Crystal & Symmetry & Case & Functional & Remark & Quadrupole coupling eQVzz/h of ¹¹⁵In [MHz] & Net spin on the atom (in its Voronoi cell) [electrons] \\
\hline
bixbyite In₂O₃ & No. 206 & P incorporated on the O sublattice, charge +2, spin 1/2, about C1 symmetry, nucleus: In with 5 O at 2.11 to 2.23 Å and 1 P at 2.74 Å, 2.74 Å from the atom with the most spin & PBEsol on HSE06 geometries & this charge is never the stable one & 204 & 0.045 \\